Simulation summary

Hf-Al compound HfAl (Cmcm, no. 63), vacancy on the Hf sublattice | RPBE + transition-state theory with r2SCAN vibrations (remark: the same calculation in r2SCAN missed its lab check on diffusion in compounds) | log10 Dd ∥ c (defect diffusivity in cm²/s, T = 300 °C): -16.6
RhSi (Pnma), Si vacancy | PBEsol + transition-state theory with r2SCAN vibrations (remark: the same calculation in r2SCAN missed its lab check on diffusion in compounds) | log10 of the defect diffusion coefficient along the a axis in cm²/s at 300 °C: -16.8